| Crystal | Space group | System | observed | Method | Remark | Result |
|---|---|---|---|---|---|---|
| mercury telluride | P3$_{2}$21, trigonal | +0.5% biaxial strain parallel to (0001) | unstrained HgTe (zincblende, F-43m): density 8.2 g/cm³ | DFT-PBE | - | lattice parameter a 4.768 angstrom; c 10.38 angstrom; density 7.998 g cm⁻³; ⟨d$_{NN}$⟩ 2.734 angstrom; minimum first-shell coordination distance d$_{min}$ of Hg 2.734 angstrom; maximum distance from Hg to its first-shell neighbors 2.734 angstrom |
| Ge$_{3}$Si$_{2}$C$_{3}$ | Pm, monoclinic | - | - | PBE+D3 | doubtful: it includes the strain energy of another functional's geometry | heat of formation 0.43 eV per atom |
| tungsten ditelluride | - | sheet | - | LAK | without LO-TO splitting | maximum zone-center phonon frequency (no LO-TO splitting) 245 cm-1 |
| wurtzite SiGe | P63mc | - | - | GFN1-xTB (tight binding) | - | theoretical minimum direct band gap 1.043 eV |